Relaxed structures from a DFT study of the reaction H* + Cl* → HCl(g) (recombinative desorption) at neighbouring atoms of two dimers in one row (Ge-H and Sn-Cl) on otherwise H-covered Ge(001)-2×1

They can include metastable forms and reference structures, such as a clean host or a free molecule. Learned potentials proposed many of the starting structures, and made any amorphous part.

A slab (ClGe111H47Sn), relaxed in r2SCAN+rVV10 with the first 64 atoms held:
160
Lattice="16.001 0 0 0 16.001 0 0 0 25" pbc="T T F"
H 2 0.829 6
H 6 0.829 6
H 10.001 0.829 6
H 14.001 0.829 6
H 2 3.171 6
H 6 3.171 6
H 10.001 3.171 6
H 14.001 3.171 6
H 2 4.829 6
H 6 4.829 6
H 10.001 4.829 6
H 14.001 4.829 6
H 2 7.171 6
H 6 7.171 6
H 10.001 7.171 6
H 14.001 7.171 6
H 2 8.83 6
H 6 8.83 6
H 10.001 8.83 6
H 14.001 8.83 6
H 2 11.172 6
H 6 11.172 6
H 10.001 11.172 6
H 14.001 11.172 6
H 2 12.83 6
H 6 12.83 6
H 10.001 12.83 6
H 14.001 12.83 6
H 2 15.172 6
H 6 15.172 6
H 10.001 15.172 6
H 14.001 15.172 6
Ge 2 2 7
Ge 6 2 7
Ge 10.001 2 7
Ge 14.001 2 7
Ge 2 6 7
Ge 6 6 7
Ge 10.001 6 7
Ge 14.001 6 7
Ge 2 10.001 7
Ge 6 10.001 7
Ge 10.001 10.001 7
Ge 14.001 10.001 7
Ge 2 14.001 7
Ge 6 14.001 7
Ge 10.001 14.001 7
Ge 14.001 14.001 7
Ge 0 2 8.414
Ge 4 2 8.414
Ge 8.001 2 8.414
Ge 12.001 2 8.414
Ge 0 6 8.414
Ge 4 6 8.414
Ge 8.001 6 8.414
Ge 12.001 6 8.414
Ge 0 10.001 8.414
Ge 4 10.001 8.414
Ge 8.001 10.001 8.414
Ge 12.001 10.001 8.414
Ge 0 14.001 8.414
Ge 4 14.001 8.414
Ge 8.001 14.001 8.414
Ge 12.001 14.001 8.414
Ge 4.027 0.003 9.817
Ge 7.973 -0.001 9.826
Ge 12.031 -0.001 9.823
Ge 15.972 0.002 9.819
Ge 4.031 4 9.821
Ge 7.969 4 9.822
Ge 12.036 4 9.819
Ge 15.972 4 9.821
Ge 4.027 7.998 9.817
Ge 7.973 8.002 9.826
Ge 12.031 8.001 9.823
Ge 15.972 7.999 9.819
Ge 4.032 12.001 9.826
Ge 7.969 12.001 9.826
Ge 12.027 12.001 9.83
Ge 15.967 12.001 9.823
Ge 1.999 0 11.149
Ge 2.001 4 11.149
Ge 10.005 4 11.141
Ge 1.999 8 11.149
Ge 10.005 8.009 11.16
Ge 1.998 12.001 11.15
Ge 9.993 12.001 11.166
Ge 10.004 15.992 11.16
Ge 5.993 0.01 11.309
Ge 14.005 0.004 11.313
Ge 5.999 4 11.318
Ge 14.004 4 11.318
Ge 5.993 7.99 11.309
Ge 14.005 7.996 11.313
Ge 6.003 12.001 11.327
Ge 13.999 12 11.325
Ge 2.002 2 12.512
Ge 10.005 2.003 12.508
Ge 2.001 6 12.512
Ge 10.005 5.997 12.508
Ge 1.997 10 12.512
Ge 9.996 10.006 12.543
Ge 1.997 14.001 12.512
Ge 9.996 13.995 12.543
Ge 5.999 2.003 12.782
Ge 14.005 2.001 12.78
Ge 5.999 5.997 12.782
Ge 14.005 5.999 12.78
Ge 5.977 9.982 12.77
Ge 14.008 9.99 12.776
Ge 5.977 14.019 12.77
Ge 14.008 14.011 12.776
Ge 0.12 2 14.072
Ge 3.882 1.999 14.074
Ge 8.122 2.024 14.063
Ge 11.887 2.003 14.067
Ge 0.12 6 14.072
Ge 3.882 6 14.073
Ge 8.122 5.977 14.063
Ge 11.887 5.997 14.067
Ge 8.075 9.899 14.07
Ge 0.118 9.999 14.072
Ge 3.874 9.998 14.075
Ge 11.904 9.992 14.083
Ge 0.118 14.002 14.072
Ge 3.874 14.002 14.075
Ge 11.905 14.009 14.083
Ge 8.075 14.102 14.07
Ge 0.751 0.001 15.334
Ge 3.246 0.001 15.337
Ge 11.253 0.011 15.339
Ge 8.758 0.057 15.343
Ge 0.753 4 15.333
Ge 3.248 4 15.334
Ge 8.76 4 15.332
Ge 11.254 4 15.333
Ge 8.757 7.944 15.343
Ge 0.751 7.999 15.334
Ge 3.246 7.998 15.337
Ge 11.253 7.989 15.339
Ge 0.752 12 15.331
Ge 3.25 12 15.338
Ge 11.432 12.001 15.394
Sn 8.761 12.001 15.458
H 0.212 0.001 16.774
H 3.783 0 16.777
H 8.212 0.042 16.779
H 11.787 0.021 16.781
H 0.216 3.999 16.774
H 3.783 4.001 16.776
H 8.217 4 16.771
H 11.792 4.001 16.773
H 0.212 7.998 16.774
H 3.784 8.001 16.777
H 8.212 7.957 16.779
H 11.786 7.98 16.781
H 0.213 12 16.772
H 3.785 12.001 16.777
H 12.073 12.001 16.79
Cl 7.903 11.999 17.667
